Simulation summary

1. Be8HfZr3 intermetallic (#69): r²SCAN cell volume per atom 13.5 Å³/atom
2. titanium tungsten nickel silicide (TiW2NiSi4) (#6): GGA-PBEsol cell volume per atom 13.5 Å³/atom
3. TaSiP (P4/nmm): LDA cell volume per atom 14.6 Å³/atom
4. iridium gold sulfide (IrAuS4) (#10), ε_biax = +2.25% in the (001) plane: r²SCAN cell volume per atom 19.6 Å³/atom
5. PbRuO3 (P63/mmc): GGA-PBEsol cell volume per atom 12.4 Å³/atom
6. WCo5 intermetallic (#65), ε_biax = +2.4% in the (001) plane: MACE-MPA-0 (machine-learned potential) cell volume per atom 11.6 Å³/atom
7. Fe2Pt (P-3m1), at 20 GPa: GGA-PBEsol cell volume per atom 11.9 Å³/atom
8. In2Al3As4Sb (#44): r²SCAN cell volume per atom 26.3 Å³/atom
9. TiPt2Al intermetallic (#123): EAM (force field) (remark: doubtful: it relaxed to a cell whose proportions differ from the given one's by over 8%) cell volume per atom 15.6 Å³/atom
10. Co4NiCu3 intermetallic (#166): PET-OMat-S (machine-learned potential) cell volume per atom 11.2 Å³/atom
11. Ti2Ni4ZnAl intermetallic (#164), -2.4% [1-100] uniaxial strain: HISS cell volume per atom 12.8 Å³/atom
12. hafnium aluminum carbide (Hf2Al2C) (#166): rMS-RPBEl cell volume per atom 17.8 Å³/atom